Calculated properties

When an O atom (neighbours Ga at 1.91 Å (which has 5 O), Ga at 2.13 Å (5 O), Ga at 2.23 Å (5 O), In at 2.25 Å (5 O)) in amorphous phase of In-Ga-Zn-O with 4:2:3 cation stoichiometry (no defects, quench #6, broadening = 1 eV, energy calibrated to expt. ZnO peak) is calculated with LAK with a full core hole on r2SCAN geometries (remark: not checked against measurements; a learned potential made the glass), the peak cross-section of the O K-edge absorption (1st of 3 peaks) is 1.25 Mb, the peak cross-section of the O K-edge absorption (2nd of 3 peaks) is 0.57 Mb and the peak cross-section of the O K-edge absorption (3rd of 3 peaks) is 0.70 Mb.

We ran optB88-vdW//rev-vdW-DF2 on H(ads) on Mo(321) with an existing C6H6 coverage of 1.2 nm⁻² (surface cell area 1.67 nm²) (remark: the same calculation in rev-vdW-DF2 missed its lab check on clean surfaces) and found that its formation energy (against H2(g)) is -0.80 eV.

When the reaction Rh(EtCp)(cod)* → Rh(cyclo[CH2CH2CHCHCH2CHCHCH])(EtCp)* + H* on Rh(211) precovered with 11.2 H per nm² (1.78 nm² cell, cod: 1,5-cyclooctadiene) is calculated with optB88-vdW//rev-vdW-DF2 (remark: the same calculation in rev-vdW-DF2 missed its lab check on clean surfaces' barriers; the barrier may be too high, as the path starts above the reactants' lowest state), the energy of the transition state relative to the gas-phase reactant is -1.09 eV and the energy of the transition state less that on the clean surface, both relative to the gas is 1.53 eV.

When an ordered monolayer of the thiol C11H22S (R-SH → RS* + ½ H2, R = undec-10-enyl) on clean Ir(111) (molecules packed at 4.49 per nm², 2 to a cell) is calculated with r2SCAN+rVV10 on rev-vdW-DF2 geometries (remark: this kind of calculation missed its lab check; such changes were mostly too negative), the change in work function on coating is -1.76 eV.

When the surface step Al(CH3CH(CH2)CH3)* + H* → Al* + CH3CH(CH3)CH3* on the Al-terminated NiAl(100) surface is calculated with harmonic transition-state theory on rev-vdW-DF2 (remark: this method missed its lab check on barriers), the log10 of the forward rate constant in s⁻¹ (200 °C, per site at unit coverages) is -6.6, the log10 of the forward rate constant in s⁻¹ (300 °C, per site at unit coverages) is -3.2, the log10 of the forward rate constant in s⁻¹ (400 °C, per site at unit coverages) is -0.8 and the log10 of the backward rate constant in s⁻¹ (300 °C, per site at unit coverages) is -0.7.

When C2H4 on the monoclinic HfO2(-111) facet, hydroxylated with 2.3 terminal and 2.3 bridging OH per nm² and carrying 2.3 H2O per nm² (molecularly adsorbed at 0.76 per nm²) is calculated with HSE06-D3//r2SCAN+rVV10 (remark: not checked against measurements), the adsorption energy (negative if bound) is -0.48 eV.

When the etch step (*N)2(*NH)Si(NH2) + HCl(g) → (*N)2(*NH)SiCl + NH3(g) (HCl replacing NH2) on a-Si3N4 surface at coverages of 4.3 nm⁻² for NH2 and 4.3 nm⁻² for NH (surface Si with pre-reaction bonds to N of 1.71, 1.71, 1.81 and 1.85 Å, of which the 1.71 Å one breaks, lateral cell area 1.16 nm²) is calculated with rev-vdW-DF2//r2SCAN+rVV10 (remark: not checked against measurements; a proton is already shared or passed in the adsorbed state; one patch of a glass that a learned potential made; one site of one small amorphous model; the surface is metastable, as it has a lower form), the adsorption energy before reaction (negative if bound) is -1.13 eV.

We ran HSE06 on r2SCAN geometries on an In atom (with a share of the trapped electrons; neighbours O at 2.10, 2.14 and 2.34 Å; H at 2.43 Å; nearest metal Ga at 2.48 Å; 1.84 Å from the defect) at an O vacancy holding one H (charge -1; as H on metal; the missing O was bonded to 1 In and 2 Ga; nearest metals In at 1.8 Å, Ga at 2.0 Å, Ga at 2.2 Å, Ga at 3.3 Å and Ga at 3.5 Å) in amorphous In-Ga mixed oxide with a molar In-to-Ga ratio of 1:5 (remark: such values missed their lab check, which had only other elements; a learned potential made the glass; metals trap two of the electrons, and in HSE06 such forms are almost never as stable as charge +1) and found that its quadrupole coupling C_Q of ¹¹⁵In is -483 MHz and its field-gradient asymmetry η is 0.60.

We ran ωB97X-D3(BJ) on the reaction of W(CH3O)2Br3 with CH3OH to form W(CH3O)3Br2 and HBr in the gas phase and found that its W-Br distance (reacting bond in the first reactant) is 2.39 Å, its W-Br Mayer bond order (reacting bond in the first reactant) is 1.17, its Hirshfeld charge on the W in the first reactant is 0.57 e, its H-O distance (reacting bond in the second reactant) is 0.96 Å and its H-O Mayer bond order (reacting bond in the second reactant) is 0.98.

We ran LDA on (Y, Sb) co-doped rutile TiO2 with 1 Y and 1 Sb on Ti sites in 16 formula units (space group Cm, lowest-energy configuration sampled, fully relaxed at zero pressure, a ≤ b in the parent rutile frame) (remark: the same calculation in r2SCAN+rVV10 missed its lab check; the rutile cell can't hold a distortion that may lower it; functionals disagree on how polar it is; the cell is polar, so this may be a frozen ferroelectric's response; undoped rutile TiO2 comes out much too soft) and found that its soft-mode frequency along a is 26 cm-1, its soft-mode frequency along b is 26 cm-1, its soft-mode frequency along c is 50 cm-1, its soft-mode share of the ionic permittivity along a is 0.70, its soft-mode share of the ionic permittivity along b is 0.70 and its soft-mode share of the ionic permittivity along c is 0.80.

We ran r2SCAN+rVV10 on polar orthorhombic HfO2 doped with 6.25% La (cation-site basis) with both compensating (1.56%) and uncompensated (1.56%) vacancies on the O sites (0 GPa, one Hf30La2O62 quasirandom supercell, spatially uniform +P to −P switching, cross-plane oxygen motion through Pbcm) (remark: an electronic state is unsure) and found that its mean travel of the anions relative to the cations is 0.675 Å and its effective charge of an anion over its travel is -2.26 e.

We ran r2SCAN+rVV10 on the band of the bend of OH bonded to Hf and Si (one mode per cell) at the reacting site after the step O-H* + O-Hf(OMe)3* → (O)2Hf(OMe)2* + MeOH (earlier: Hf(OMe)4 monomer binds at O-H and loses OMe as MeOH) on OH-terminated amorphous SiO2 (4.1 OH nm⁻²) (cell area 1.5 nm²) (remark: such values missed their lab check in r2SCAN+rVV10; one small patch, and a learned potential made the glass; the product may have lower forms) and found that its harmonic wavenumber is 1071 cm-1.